CdIn2SiO6 (R3), +2.25% biaxial strain in (0001), no Poisson relaxation
functional: DFT (r2SCAN)
static dielectric constant κ: 16.2

Cs2PbZn2S4 (C2/m)
functional: DFT (r2SCAN)
static dielectric constant κ: 17.1